In diffusing by the vacancy mechanism in OsAl [Pm-3m, no. 221] (on the Al sublattice, in a pair with one Al vacancy) was studied in PBEsol on r2SCAN geometries (remark: not checked against measurements; in the lowest pair an atom of Os has filled the Al vacancy and left its own site empty), where its binding energy of the solute–vacancy pair (positive values mean binding) equals 0.63 eV.

Within optB86b-vdW on r2SCAN geometries, Sn diffusing by the vacancy mechanism in Ru2Al3 [I4/mmm, no. 139] (on the Al sublattice, in a pair with one Al vacancy) (remark: not checked against measurements) is found to have a binding energy of the solute–vacancy pair (positive values mean binding) of 0.45 eV.

Within PBEsol on r2SCAN geometries, Bi migration by the vacancy mechanism in RuAl [Pm-3m] (on Al's site, paired with a vacancy of Al) (remark: not checked against measurements; a structure wasn't relaxed in its final electronic state; the vacancy wasn't relaxed in its final electronic state; in the lowest pair an atom of Ru has filled the Al vacancy and left its own site empty) is found to have a binding energy of the solute–vacancy pair (positive values mean binding) of 0.57 eV.

Ag diffusing by the vacancy mechanism in Ni2Al3 [P-3m1, no. 164] (on the Al sublattice, in a pair with one Al vacancy) was studied in PBEsol on r2SCAN geometries (remark: not checked against measurements; the host rearranges differently round the pair and the lone vacancy; in the lowest pair an atom of Ni has filled the Al vacancy and left its own site empty), where its binding energy of the solute–vacancy pair (positive values mean binding) equals 0.27 eV.

Vanadium diffusing by the vacancy mechanism in TiSi (titanium monosilicide) [Pnma, no. 62] (on the Ti site, paired with a V_Ti, axes b < c < a) was studied in optB86b-vdW on r2SCAN geometries (remark: not checked against measurements), where its binding energy of the solute–vacancy pair (positive values mean binding) equals 0.17 eV.

Within PBEsol on r2SCAN geometries, Ga diffusing by the vacancy mechanism in NbC (niobium carbide) [Fm-3m, no. 225] (on the C sublattice, in a pair with one C vacancy) (remark: not checked against measurements; the ideal crystal is unstable in this method) is found to have a binding energy of the solute–vacancy pair (positive values mean binding) of -0.02 eV.

Within RPBE on r2SCAN geometries, Sb diffusing by the vacancy mechanism in Ti2AlN [P6_3/mmc, no. 194] (on the Al sublattice, in a pair with one Al vacancy) (remark: not checked against measurements) is found to have a binding energy of the solute–vacancy pair (positive values mean binding) of 0.40 eV.

Within DFT-r2SCAN, Rh diffusing by the vacancy mechanism in IrAl [Pm-3m, no. 221] (on the Ir sublattice, in a pair with one Ir vacancy) (remark: not checked against measurements; the ideal crystal is unstable in this method) is found to have a binding energy of the solute–vacancy pair (positive values mean binding) of -0.01 eV.

Within optB86b-vdW on r2SCAN geometries, Sn diffusing by the vacancy mechanism in RhSi (rhodium silicide) [Pnma, no. 62] (Si-substitutional, in a pair with V_Si, axes chosen so that c > a > b) (remark: not checked against measurements) is found to have a binding energy of the solute–vacancy pair (positive values mean binding) of 0.30 eV.

Within DFT-r2SCAN, Ca migration by the vacancy mechanism in CuAl2 [I4/mcm] (on Al's site, paired with a vacancy of Al) (remark: not checked against measurements) is found to have a binding energy of the solute–vacancy pair (positive values mean binding) of 1.43 eV.

Sc diffusing by the vacancy mechanism in NiAl (nickel monoaluminide) [Pm-3m, no. 221] (on the Al sublattice, in a pair with one Al vacancy) was studied in optB86b-vdW on r2SCAN geometries (remark: not checked against measurements; in the lowest pair an atom of Ni has filled the Al vacancy and left its own site empty), where its binding energy of the solute–vacancy pair (positive values mean binding) equals 0.30 eV.

W diffusing by the vacancy mechanism in Mo3Si (trimolybdenum silicide) [Pm-3n, no. 223] (on the Mo sublattice, in a pair with one Mo vacancy) was studied in RPBE on r2SCAN geometries (remark: not checked against measurements), where its binding energy of the solute–vacancy pair (positive values mean binding) equals 0.03 eV.

Rh diffusing by the vacancy mechanism in TiN (titanium nitride) [Fm-3m, no. 225] (on the Ti sublattice, in a pair with one Ti vacancy) was studied in optB86b-vdW on r2SCAN geometries (remark: not checked against measurements), where its binding energy of the solute–vacancy pair (positive values mean binding) equals 0.43 eV.

In diffusing by the vacancy mechanism in Ni2Si (dinickel silicide) [Pnma, no. 62] (Ni-substitutional, in a pair with V_Ni, axes chosen so that c > a > b) was studied in DFT-r2SCAN (remark: not checked against measurements), where its binding energy of the solute–vacancy pair (positive values mean binding) equals 0.43 eV.